{"compound": "O vacancy with Mg in place of Hf beside it near the interface of amorphous HfO2 on amorphous In2O3", "system": "in the amorphous HfO2, 0.0 Å away from interface 1", "method": "DFT-HSE06", "remark": "one site in one model; a metastable level; this method missed its lab check", "+2/+1 trap level above the valence band edge of amorphous In2O3 [eV]": 1.66, "+1/0 trap level above the valence band edge of amorphous In2O3 [eV]": 1.10}